Calculated properties

At the DFT-PBEsol level, Hf1 O4 Sn1 (I4₁/amd, No. 141) shows an average electronic part of the relative permittivity of 4.955, a zero-frequency electronic refractive index (directional average) of 2.226 and an optical birefringence (extraordinary minus ordinary) of 0.233. At the DFT-r2SCAN level, Ag2 S3 Se1 Si1 Zn1 (P1, No. 1) shows an average electronic part of the relative permittivity of 6.160 and a zero-frequency electronic refractive index (directional average) of 2.482. At the DFT-r2SCAN level, Cs2 Li1 Na1 Se2 (P4̄m2, No. 115) shows an average electronic part of the relative permittivity of 3.866, a zero-frequency electronic refractive index (directional average) of 1.966 and an optical birefringence (extraordinary minus ordinary) of -0.031. At the AM05 level, MgHgS2 (Pmc21) (remark: doubtful) shows an average electronic part of the relative permittivity of 6.086 and a zero-frequency electronic refractive index (directional average) of 2.467. At the DFT-PBEsol level, MgTiSe3 (R-3) (remark: doubtful) shows an average electronic part of the relative permittivity of 18.28 and a zero-frequency electronic refractive index (directional average) of 4.275. At the EV93 level, SrPbO3 (C2/m) shows an average electronic part of the relative permittivity of 4.675 and a zero-frequency electronic refractive index (directional average) of 2.162. At the DFT-PBEsol level, I5 K2 Rb3 (Immm, No. 71) shows an average electronic part of the relative permittivity of 3.055 and a zero-frequency electronic refractive index (directional average) of 1.748. According to AM05, Hg1 O6 Ti2 Zn1 (R3, No. 146) has an average electronic part of the relative permittivity of 6.528, a zero-frequency electronic refractive index (directional average) of 2.555 and an optical birefringence (extraordinary minus ordinary) of -0.200. According to DFT-r2SCAN, SrZn2Cl2F4 (Cm) has an average electronic part of the relative permittivity of 2.602 and a zero-frequency electronic refractive index (directional average) of 1.613. According to DFT-r2SCAN, N5 Nb2 Ta1 (Cmc2₁, No. 36) has an average electronic part of the relative permittivity of 10.90 and a zero-frequency electronic refractive index (directional average) of 3.301. At the DFT-PBEsol level, Hg3 I3 P1 (Pm, No. 6) (remark: doubtful) shows an average electronic part of the relative permittivity of 8.014 and a zero-frequency electronic refractive index (directional average) of 2.831. At the DFT-r2SCAN level, Br3 Li1 Pb1 (P2₁/m, No. 11) shows an average electronic part of the relative permittivity of 3.663 and a zero-frequency electronic refractive index (directional average) of 1.914. According to DFT-r2SCAN, Ag3 Nb1 S2 Te2 (Cmm2, No. 35) has an average electronic part of the relative permittivity of 5.848 and a zero-frequency electronic refractive index (directional average) of 2.418. At the DFT-r2SCAN level, Bi1 Nb1 O4 (P2/c, No. 13) shows an average electronic part of the relative permittivity of 6.298 and a zero-frequency electronic refractive index (directional average) of 2.510. At the DFT-PBEsol level, Na1 Rh1 S1 Se1 (R3m, No. 160) (remark: doubtful) shows an average electronic part of the relative permittivity of 13.63 and a zero-frequency electronic refractive index (directional average) of 3.692. According to r²SCAN+D3(BJ)-ATM, Cd3 Mg1 S2 Se2 (R3m, No. 160) has an average electronic part of the relative permittivity of 5.447 and a zero-frequency electronic refractive index (directional average) of 2.334. At the PBEsol+D3(BJ) level, Cs1 F6 Rb1 Te1 (P3, No. 143) shows an average electronic part of the relative permittivity of 2.459, a zero-frequency electronic refractive index (directional average) of 1.568 and an optical birefringence (extraordinary minus ordinary) of -0.055. At the r²SCAN+D3(BJ)-ATM level, Ge1 Mg2 Sb4 Si1 (I4̄, No. 82) (remark: doubtful) shows an average electronic part of the relative permittivity of 11.94 and a zero-frequency electronic refractive index (directional average) of 3.455. At the DFT-r2SCAN level, Al1 N1 (F4̄3m, No. 216) shows an average electronic part of the relative permittivity of 4.256, a zero-frequency electronic refractive index (directional average) of 2.063 and an optical birefringence (extraordinary minus ordinary) of 0.000. Experimentally, it has an electronic permittivity of 4.2 (zinc blende). Experimentally, Al1 N1 (P63mc) has a refractive index of 2.19 (at 589 nm). At the DFT-PBEsol level, Ag1 S2 Sc1 (P4̄2₁m, No. 113) (remark: doubtful) shows an average electronic part of the relative permittivity of 11.00 and a zero-frequency electronic refractive index (directional average) of 3.317. According to DFT-PBEsol, IrGaS (Pmn21) (remark: doubtful) has an average electronic part of the relative permittivity of 20.16, an average κ_L at 300 K of 19.71 W/(m·K), a κ_l,avg (300 K, no isotope scattering) of 20.51 W/(m·K) and a zero-frequency electronic refractive index (directional average) of 4.490. At the DFT-r2SCAN level, Ag1 Li2 Na1 O4 Zr1 (Cm, No. 8) shows an average electronic part of the relative permittivity of 3.825 and a zero-frequency electronic refractive index (directional average) of 1.956. According to EV93, Ca3 O8 Ta2 (R3̄m, No. 166) has an average electronic part of the relative permittivity of 3.464, a zero-frequency electronic refractive index (directional average) of 1.861 and an optical birefringence (extraordinary minus ordinary) of 0.047. At the DFT-r2SCAN level, F1 Se1 Y1 (P6̄m2, No. 187) shows an average electronic part of the relative permittivity of 5.928 and a zero-frequency electronic refractive index (directional average) of 2.435. According to HLE16, ScIn3O6 (R3) (on the lattice of YIn3O6) has an average electronic part of the relative permittivity of 4.194, a zero-frequency electronic refractive index (directional average) of 2.048 and an optical birefringence (extraordinary minus ordinary) of -0.061. At the DFT-r2SCAN level, Cs2HgBr3Cl (Cm) shows an average electronic part of the relative permittivity of 3.140 and a zero-frequency electronic refractive index (directional average) of 1.772. According to AM05, Cd1 Li2 Rb2 Se4 Zn1 (C222, No. 21) has an average electronic part of the relative permittivity of 5.120 and a zero-frequency electronic refractive index (directional average) of 2.263. At the DFT-PBEsol level, Cd5 S5 Se1 Zn1 (P3m1, No. 156) (remark: doubtful) shows an average electronic part of the relative permittivity of 6.447, an average κ_L at 300 K of 9.583 W/(m·K), a lattice contribution to the thermal conductivity normal to the c axis at 300 K of 10.54 W/(m·K), a phonon thermal conductivity along the c-axis at 300 K of 7.664 W/(m·K), a κ_l,avg (300 K, no isotope scattering) of 9.964 W/(m·K) and a zero-frequency electronic refractive index (directional average) of 2.539. According to AM05, ilmenite-type LiNbO₃ (R3̄, No. 148) has an average electronic part of the relative permittivity of 4.441, a zero-frequency electronic refractive index (directional average) of 2.107 and an optical birefringence (extraordinary minus ordinary) of -0.422. Experimentally, LiNbO3 (R3c) has an electronic permittivity of 4.5 (single crystal, at 1060 nm, square of refractive index at 1.06 um), a refractive index of 2.3 (single crystal, birefringent) and a size of the birefringence of 0.09 (single crystal, at 589 nm). According to DFT-r2SCAN, Br6 Pd1 Tl2 (Fm3̄m, No. 225) (remark: doubtful) has an average electronic part of the relative permittivity of 5.844 and a zero-frequency electronic refractive index (directional average) of 2.417. At the DFT-r2SCAN level, La2YScO6 (P-6m2) shows an average electronic part of the relative permittivity of 3.536, a zero-frequency electronic refractive index (directional average) of 1.880 and an optical birefringence (extraordinary minus ordinary) of 0.238. According to DFT-PBEsol, Au1 P1 Sr2 (Fm3̄m, No. 225) (remark: doubtful) has an average electronic part of the relative permittivity of 23.32 and a zero-frequency electronic refractive index (directional average) of 4.829.